Computed values

The (110) facet of WAu [Pm3̄m] (t_film = 13.6 Å) was studied in PBEsol, where its DOS within ~0.2 eV of E_F equals 1.039 states/eV per atom. Within vdW-DF3-opt1, the (112̄0) facet of BaNiCu₂ [R3̄m] (t_film = 6.2 Å) is found to have a DOS within ~0.2 eV of E_F of 0.715 states/eV per atom. The (110) facet of Y₅InAl₄ [P4/mmm] (t_film = 5.1 Å) was studied in LDA, where its DOS within ~0.2 eV of E_F equals 0.780 states/eV per atom. The (001) surface of NiCuTe [P4/nmm] (11.5 Å film) was studied in r2SCAN, where its DOS within ~0.2 eV of E_F equals 0.600 states/eV per atom. The (010) facet of Y₆RuRh₅ [Cmmm] (t_film = 21.5 Å) was studied in PBEsol, where its DOS within ~0.2 eV of E_F equals 0.554 states/eV per atom. Within MS-PBEl, the (110) surface of Mg3Ir2Ag [P4/mmm] (6.7 Å film) is found to have a DOS within ~0.2 eV of E_F of 0.767 states/eV per atom. Within PBEsol, ScPd₇As₂ [I4/mmm] is found to have a DOS within ~0.2 eV of E_F of 0.395 states/eV per atom, a Hill-averaged shear modulus G_H of 48.66 GPa, a Young's modulus (Voigt–Reuss–Hill average) of 132.9 GPa, a c11 of 219.1 GPa, a c12 of 133.8 GPa and a c13 of 142.3 GPa. Within PBEsol, the (100) surface of HfPd5Cu2 [I4/mmm] (4.0 Å film) is found to have a DOS within ~0.2 eV of E_F of 0.248 states/eV per atom. Within r²SCAN+SOC, BaCu₂P₂ [I4/mmm] is found to have a DOS within ~0.2 eV of E_F of 0.496 states/eV per atom. Within PBEsol, the (010) facet of Sc₂ZrCoCu₂Al₃ [Amm2] (t_film = 11.3 Å) is found to have a DOS within ~0.2 eV of E_F of 0.860 states/eV per atom. Within PBEsol, the (110) facet of Zr₂MnCu [P4/mmm] (t_film = 4.5 Å) is found to have a DOS within ~0.2 eV of E_F of 1.129 states/eV per atom, a degree of spin polarisation around E_F of -13.33 % and a maximum spin magnetic moment on a single atom of 1.052 μB. Within HSE06, a thin (110)-oriented layer of Ta₅Nb₄Pt (approximately 9 Å thick, {110} in cubic notation, with zirconium replacing the outermost niobium) is found to have a DOS within ~0.2 eV of E_F of 0.917 states/eV per atom.